First-principles data

At the ωB97M-V/SMD//B3LYP-D4 level, the second transition state for cleavage of the Ti–O bond in the TiO2 cluster model Ti(OH)3-OTi(OH)3 by HF2⁻ in water (4 further explicit waters, etchant at 1 mol/L, a path on which the metal first binds the new group; at this point: Ti-F forms) shows a Ti-O WBO (bond to leaving group) of 0.70, an intrinsic atomic orbital (IAO) charge on the Ti center of 1.41 e, an IAO charge q(O) of the leaving atom of -0.72 e and a WBI of the forming Ti–F bond of 0.07.
At the r²SCAN+rVV10//rev-vdW-DF2 level, the dissociation step MoN(PF3)3(ad) → MoN(PF3)2(ad) + PF3(ad) on β-Mo2N(001) with mixed Mo/N termination (remark: the same calculation in rev-vdW-DF2 missed its lab check; the program warned about an electronic state) shows an energy barrier for the surface reaction from the adsorbed initial state of 0.86 eV.
At the r²SCAN level, an In atom (bonded to 5 O; 3.21 Å from the defect) at an O vacancy holding one H (charge +1; as H on metal; the missing O was bonded to 3 In; nearest metals In at 2.0 Å, In at 2.5 Å, In at 3.2 Å, In at 3.3 Å and Ga at 3.5 Å) in amorphous In-Ga-Zn oxide (In:Ga:Zn = 3:2:1) (remark: not checked against measurements; a learned potential made the glass; without the cell's charged background, about 0.2 eV higher per unit of positive charge; with the core hole its sign may differ) shows an initial-state In 1s core-level shift (CLS) from the mean In binding energy in the defect-free film of 0.12 eV and an In 1s BE shift (initial state only, same atom, defective minus pristine) of -0.06 eV.
According to r²SCAN+rVV10, the reaction Hf* + 4 F* + 4 CH3OH(g) → Hf vacancy + Hf(OCH3)4(g) + 4 HF(g) at a top Hf atom (originally bonded to 6 F) on amorphous HfF4 (1.39 nm² cell) (remark: this method missed its lab check on which materials etch; one site of one small amorphous model) has an overall reaction energy per removed atom of 4.88 eV.